Calculated properties

With r²SCAN, we obtain for Cs3Cd2PaO6 in P-3m1 a m*_DOS (electrons) of 1.0 m_0, a NC (300 K) of 2.7e+19 per cm³, an energy of the next conduction band above the lowest one of 1.36 eV, a valence-band hole effective mass of 1.8 m_0, a valence-band density-of-states effective mass of 3.1 m_0 and an effective density of states for holes at room temperature of 1.4e+20 per cm³.